Simulation summary

tetragonal Zr₃NbFe₂ in P4/mmm was studied in PBEsol, where its lowest zone-center optical phonon frequency (negative if imaginary) equals 72.97 cm⁻¹.

Within PET-OMat-S (machine-learned potential), tetragonal Pb₄HgSTe₄ in I4mm is found to have an atomic volume of 33.1 Å^3/atom.

Within PBEsol, SrCaTeO5 in P1 is found to have a formation energy from the elements of -2.18 eV per atom.

hexagonal Ga₂TeSe in P6₃mc was studied in HSE06+D3, where its atomic volume equals 28.0 Å^3/atom.

Ti3V2Hf3 in Immm was studied in SOGGA, where its calculated bandgap equals 0.00 eV.

Within r2SCAN, zinc-blende BeSe in F-43m is found to have a bulk modulus K of 80 GPa. Experiment gives BeSe (F-43m) a bulk modulus of 92.2 GPa.

tetragonal IrCu₂Ni in I4/mmm (biaxially strained by -2.4% in the (100) plane) was studied in PET-OMat-S (machine-learned potential), where its atomic volume equals 12.2 Å^3/atom.

Within SevenNet-l3i5 (machine-learned potential), TaNbSn4 in I422 (+3% biaxial strain in the (110) plane) is found to have an atomic volume of 23.4 Å^3/atom.

tetragonal NdOAt in P4/nmm was studied in LDA+U, where its net magnetization equals 1.00 μB per atom.

triclinic Li₂HgSnS₂Te₂ in P1 was studied in r2SCAN, where its electron band mass equals 0.26 m_e.

rhombohedral Pb₇STe₆ in R3̄m was studied in HSE06, where its calculated minimum direct band gap equals 1.069 eV.

orthorhombic AlSeCl in Pmmn was studied in LDA (remark: doubtful: it includes the strain energy of another functional's geometry), where its formation energy from the elements equals -1.22 eV per atom.

Within SOGGA, rhombohedral GaB₄N₂P₃ in R3m is found to have an electronic density of states near the Fermi level (within about 0.2 eV) of 0.134 states/eV per atom.

Within PBEsol+SOC, monoclinic MnC₂N₂S₂ in C2/m (all spins aligned parallel) is found to have a net magnetization of 0.71 μB per atom.

Within PBEsol, tetragonal HfIrSb in P4̄2m is found to have a speed of sound (longitudinal, polycrystalline) of 4.318 km s⁻¹, a polycrystalline transverse sound velocity of 2.237 km s⁻¹ and a θ_D from elastic constants of 269.9 K.

Within PBEsol, rhombohedral Sc₃IrO₆ in R3̄ (biaxially strained by -0.5% in the (0001) plane) (remark: doubtful) is found to have a harmonic average of the effective mass of holes over crystal directions of 2.272 m_e.